Calculated properties

| crystal | case | method | remark | result |
|---|---|---|---|---|
| amorphous form of InGaZnO4 | Zn atom (bonded to 4 O; 3.51 Å from the defect) at an O vacancy (charge 0; the missing O was bonded to 1 In and 2 Ga; nearest metals Ga at 1.9 Å, In at 2.2 Å, Ga at 3.0 Å, In at 3.0 Å and Zn at 3.5 Å) | r²SCAN | such values missed their lab check; a learned potential made the glass; includes a lasting rearrangement of the glass | quadrupole coupling C_Q of ⁶⁷Zn 17.6 MHz; field-gradient asymmetry η 0.32 |
| amorphous In-Zn oxide (In:Zn = 1:3) | Zn atom (bonded to 4 O; 3.39 Å from the defect) at an O vacancy (charge +2; the missing O was bonded to 2 In and 1 Zn; nearest metals In at 2.3 Å, Zn at 2.3 Å, In at 2.7 Å, Zn at 2.8 Å and Zn at 2.9 Å) | LAK on r²SCAN geometries | such values missed their lab check; a learned potential made the glass | quadrupole coupling C_Q of ⁶⁷Zn 46.8 MHz |
| amorphous oxide with a metal composition of In:Ga:Zn = 1:1:2 | Zn atom (bonded to 4 O; 2.59 Å from the defect) (the lower in coupling of 2 such) at interstitial H (charge -1; as a hydroxyl; nearest metals Zn at 2.6 Å, Zn at 2.6 Å, Ga at 2.6 Å, Ga at 2.6 Å and In at 2.9 Å) | HSE06 on r²SCAN geometries | such values missed their lab check; a learned potential made the glass; metals trap two of the electrons, and in HSE06 such forms are almost never as stable as charge +1; includes a lasting rearrangement of the glass; the sign means little, as η is near 1 | quadrupole coupling C_Q of ⁶⁷Zn -24.5 MHz |